Computed values

1. CoAl2TeO8 (Cmmm), neutral O vacancy (next to 2 Al and 1 Te), 24-atom cell, from the pure elements: DFT (PBEsol) (remark: doubtful) E_form 3.1 eV
2. stannite-type CuMn2InSe4, neutral native Mn interstitial (Mn_i), 32-atom supercell, referenced to the pure elements: N12 (remark: doubtful: it includes the strain energy of another functional's geometry) E_form 1.8 eV
3. Hf3ZrO8 (P-42m), neutral O vacancy (4-fold site), 24-atom cell, from the pure elements: DFT (PBEsol) E_form 6.2 eV
4. HfZrPtTe6 (P3m1), neutral Te vacancy (site 4 of 6), 36-atom cell, from the pure elements: rVV10 E_form 1.6 eV
5. La3Zn2Sn2 (No. 71), neutral missing Zn atom (V_Zn), 35-atom supercell, referenced to the pure elements: PET-OMat-S (machine-learned potential) E_form 1.1 eV
6. Ga3NP2 (No. 119), neutral N on the P site (N_P), 30-atom supercell, referenced to the pure elements: r2SCAN meta-GGA E_form 0.1 eV
7. Sr3Ag2Ga7 (No. 12), neutral missing Ga atom (V_Ga) (site 1 of 3), 36-atom supercell, referenced to the pure elements: HSE06 hybrid DFT (remark: doubtful: it includes the strain energy of another functional's geometry) E_form 1.3 eV
8. Pt5Ag6 (No. 8), neutral missing Pt atom (V_Pt) (next to 7 Ag and 5 Pt), in the silver-rich limit, using a cell of 33 atoms: WC (remark: doubtful: it includes the strain energy of another functional's geometry) E_form 1.8 eV
9. Ti2WMn3 (No. 123), neutral missing Mn atom (V_Mn) (8-fold site), 24-atom supercell, referenced to the pure elements: r2SCAN meta-GGA E_form 2.1 eV
10. Cu2ZnGeS2Se2 (No. 42), neutral Cu on the S site (Cu_S), 40-atom supercell, referenced to the pure elements: r2SCAN meta-GGA E_form 3.2 eV
11. HfNb2WN2 (No. 99), neutral W on the Hf site (W_Hf), 24-atom supercell, referenced to the pure elements: r2SCAN meta-GGA E_form 2.1 eV
12. InGaPAs (No. 160), neutral missing P atom (V_P) (site 2 of 4), 48-atom supercell, referenced to the pure elements: DFT (PBEsol) E_form 2.3 eV
13. LaRhAsO (No. 129), neutral missing As atom (V_As), 32-atom supercell, referenced to the pure elements: optB88-vdW (remark: doubtful: it includes the strain energy of another functional's geometry) E_form 1.8 eV
14. RbBe2F5 (No. 5), neutral interstitial H atom (H_i), 32-atom supercell, referenced to the pure elements: DFT-LDA (remark: doubtful: it includes the strain energy of another functional's geometry) E_form 2.3 eV
15. InGa3Al4N8 (No. 1), neutral native In interstitial (In_i), 32-atom supercell, referenced to the pure elements: r2SCAN meta-GGA E_form 9.9 eV
16. Cd3ZnSe3Te (No. 25), neutral missing Zn atom (V_Zn), 32-atom supercell, referenced to the pure elements: DFT-LDA (remark: doubtful: it includes the strain energy of another functional's geometry) E_form 2.8 eV
17. YPdAl5 (No. 123), neutral missing Al atom (V_Al) (12-fold site), 28-atom supercell, referenced to the pure elements: mBEEF (remark: doubtful: it includes the strain energy of another functional's geometry) E_form 1.5 eV
18. CrCo2Ga (No. 123), neutral missing Co atom (V_Co), 32-atom supercell, referenced to the pure elements: MACE-MPA-0 (machine-learned potential) E_form 1.3 eV
19. TiNb4C4 (I4/m), neutral Nb-on-Ti antisite, 36-atom cell, from the pure elements: r2SCAN+D3(BJ) E_form 0.7 eV
20. LaFeCoB2 (No. 119), neutral missing La atom (V_La), 25-atom supercell, referenced to the pure elements: DFT (PBEsol) E_form 4.1 eV
21. Ba3Au9Sn2 (No. 12), neutral missing Sn atom (V_Sn), 28-atom supercell, referenced to the pure elements: r2SCAN+SOC (remark: doubtful: it includes the strain energy of another functional's geometry) E_form 0.9 eV
22. EuMn2As2 (No. 164), neutral interstitial B atom (B_i), 30-atom supercell, referenced to the pure elements: HSE06 hybrid DFT (remark: doubtful: it includes the strain energy of another functional's geometry) E_form 3.3 eV
23. AgZnIn (No. 156), neutral missing In atom (V_In), 27-atom supercell, referenced to the pure elements: DFT-LDA (remark: doubtful: it includes the strain energy of another functional's geometry) E_form 0.7 eV
24. Mg2ScPd3 (No. 123), neutral Pd on the Mg site (Pd_Mg), 24-atom supercell, referenced to the pure elements: DFT (PBEsol) E_form 0.6 eV
25. ordered Hg0.5Zn0.5Se (No. 115), neutral Hg on the Se site (Hg_Se), 32-atom supercell, referenced to the pure elements: DFT-LDA (remark: doubtful: it includes the strain energy of another functional's geometry) E_form 2.8 eV
26. Sc6AsP2Sb3 (No. 12), neutral missing Sb atom (V_Sb) (site 1 of 2), 36-atom supercell, referenced to the pure elements: DFT (PBEsol) E_form 2.4 eV
27. CaAu7 (No. 225), neutral native Au interstitial (Au_i), in the calcium-rich limit, using a cell of 32 atoms: r2SCAN meta-GGA (remark: doubtful) E_form 1.6 eV
28. PdAg8 (No. 139), neutral missing Ag atom (V_Ag) (next to 10 Ag and 2 Pd), in the palladium-rich limit, using a cell of 27 atoms: HSE06 hybrid DFT (remark: doubtful: it includes the strain energy of another functional's geometry) E_form 0.9 eV
29. In4AsSb3 (Pmm2), neutral As vacancy, 32-atom cell, from the pure elements: DFT (PBEsol) E_form 2.3 eV
30. Mg3Rh3Bi (R-3m), neutral Bi-on-Mg antisite, 28-atom cell, from the pure elements: PET-MAD-S 1.6 (machine-learned potential) E_form 1.3 eV
31. Ca2Pd3Ag (No. 194), neutral missing Pd atom (V_Pd), 36-atom supercell, referenced to the pure elements: SOGGA11 (remark: doubtful: it includes the strain energy of another functional's geometry) E_form 1.6 eV
32. LaIr2GeSi (No. 107), neutral missing Ir atom (V_Ir), 25-atom supercell, referenced to the pure elements: r2SCAN+SOC (remark: doubtful: it includes the strain energy of another functional's geometry) E_form 1.7 eV